{"formula": "Cu2Se2SnTe2Zn", "sg": "C2, monoclinic", "xc": "GW (G0W0 from HSE06)", "QP renormalization factor Z_VBM": 0.74, "quasi-particle pole strength at the conduction band bottom": 0.77}
{"formula": "F5Rb4Tl", "sg": "I4, tetragonal", "xc": "r2SCAN shifted to the HSE06 gap + spin-orbit coupling", "photon energy hν at the 1 per micron onset of direct absorption [eV]": 5.44, "calculated absorption edge offset above Eg [eV]": 0.03, "photon energy hν at the 10 per micron onset of direct absorption [eV]": 5.44, "direct absorption coefficient at 589 nm [per μm]": 0.00, "maximum theoretical PV efficiency for a 0.5-micrometer-thick absorber (direct absorption only) [%]": 0.0}